DFT results

r2SCAN gives boron monoarsenide in F-43m, #216 (tensile loading in the [211] direction, uniaxial stress state) a shortest interatomic distance d(B–As) at the highest stress for pairs that were neighbours before straining of 2.06 angstrom and a d_max(B–As) at peak stress over pairs that are neighbors at zero strain of 2.41 angstrom.

r2SCAN predicts that an O atom (bonded to 2 Ga and 1 Zn at 1.84 to 2.01 Å) in amorphous mixed oxide of indium, gallium and zinc in the atomic proportions 1:1:2 (quenched, defect-free, sample ID 7) (remark: such values missed their lab check; a learned potential made the glass) has a ¹⁷O quadrupole coupling constant (C_Q) of 5.37 MHz and an EFG asymmetry parameter η of 0.48.